Simulation summary

a-InGaZnO4, O atom (bonded to 1 In, 1 Ga and 3 Zn; 3.32 Å from the defect) at an O vacancy holding one H (charge -1; as H on metal; the missing O was bonded to 1 Ga and 3 Zn; nearest metals Zn at 1.8 Å, Zn at 1.9 Å, Zn at 2.0 Å, Ga at 3.0 Å and In at 3.3 Å)
functional: HSE06 on r2SCAN geometries
remark: such values missed their lab check; a learned potential made the glass; it may ionize in a larger cell; metals trap two of the electrons, and in HSE06 such forms are almost never as stable as charge +1
C_Q(¹⁷O): 2.83 MHz